| Crystal | Case | Functional | Remark | Binding energy (positive if bound) relative to 2 separate atoms of interstitial F 1.8 Å into the amorphous Al2O3 (Fermi level at the CBM of monolayer MoS2) [eV] |
|---|---|---|---|---|
| an S vacancy with added 2 F near the interface of amorphous Al2O3 on monolayer MoS2 | 1.5 Å into the monolayer MoS2 from interface 1 | HSE06+D3(BJ) | one site in one model; includes a wider rearrangement of the stack; an unsure charge correction; its depth differs with its charge; not checked against measurements | -0.79 |